First-principles data

Q: What does r²SCAN on HSE06 geometries give for a F–Si defect pair (F$_{O}$–Si$_{Hf}$) in monoclinic HfO$_2$ in #14 (charge 0, spin 1/2, on the O site with 3 Hf at a mean 2.08 Å, about C1 symmetry, nucleus: O with 3 Hf at 2.09 to 2.16 Å, 2.49 Å from the atom with the most spin) (remark: in a test radical the isotropic part was over 25% off the all-electron value)?
A: The isotropic part of the ¹⁷O hyperfine tensor is -35.1 MHz and the anisotropic ¹⁷O hyperfine coupling constant b (A∥ = a + 2b) is -4.56 MHz.

Q: What does DD-PBE0 on HSE06 geometries give for a F–vacancy defect pair (F$_{O}$–Vac$_{O}$) in quartz-type GeO$_2$ (charge 0, spin 1/2, about C1 symmetry, nucleus: O with 2 Ge at 1.76 to 1.77 Å, 4.38 Å from the atom with the most spin) (remark: this charge is never the stable one)?
A: The isotropic part of the ¹⁷O hyperfine tensor is -71.9 MHz, the anisotropic ¹⁷O hyperfine coupling constant b (A∥ = a + 2b) is -4.65 MHz, the nuclear quadrupole coupling constant of ¹⁷O is -7.10 MHz and the site spin magnetisation (Voronoi-cell integration) is 0.048 electrons.